Compound, Space group, Theory, Remark, ΔEf [eV/atom]
MgSnZnSe3, "P3m1, no. 156", WC, doubtful: it includes the strain energy of another functional's geometry, -0.68
ordered CdSn0.5Ge0.5Bi2, "Ama2, no. 40", MACE-MPA-0 (machine-learned potential), -, 0.13
Ba3SrFe2S9, "P3m1, no. 156", r²SCAN, not the ground state, -1.28
Co3RuNi4Si4, "P-1, no. 2", r²SCAN+rVV10, doubtful: it includes the strain energy of another functional's geometry, -0.42
HfVS4, "C2/m, no. 12", TM, doubtful: it includes the strain energy of another functional's geometry, -1.26
Ti3Ru5, "P4/mmm, no. 123", PBEsol, -, -0.35
Ca2Al2S5, "P-3m1, no. 164", rev-vdW-DF2, -, -1.66
RuPt2AgAu4, "R-3m, no. 166", r²SCAN, -, 0.18
Au3In4, "C2/m, no. 12", PBEsol, -, -0.23
RuCrAs2, "Pmc21, no. 26", vdW-DF-C09, doubtful: it includes the strain energy of another functional's geometry, -0.12
Ba3CaPb2O8, P-3m1, r²SCAN, -, -2.15
Cu7In, "Fm-3m, no. 225", PBEsol, -, 0.04